First-principles data

formula  symmetry  functional  theoretical direct band gap [eV]  modulus of rigidity (Hill average) [GPa]  Young's modulus E in the Hill approximation [GPa]  C11 [GPa]  C12 [GPa]  C13 [GPa]  observed
AlMo2NaO8  P-3m1  LC-ωPBE  11.33  34.89  86.26  160.6  68.37  22.10  AlMo2NaO8 (monoclinic, C2/c): optical gap 4.5 eV (ceramic, diffuse reflectance)